DFT results

| formula | space group | functional | result |
|---|---|---|---|
| BaNaOH | P4/nmm, no. 129 | DFT-r2SCAN | density ρ 4.286 g/cc; mean NN distance 2.276 Å; a 4.042 Å; c 8.408 Å; ⟨dNN⟩ (Na site, 5-fold coordination) 2.195 Å |
| ordered Cd₀.₅Hg₀.₅Se₀.₂₅Te₀.₇₅ | R3m, no. 160 | PET-OMAD-S (machine-learned potential) | E_form -0.27 eV/atom |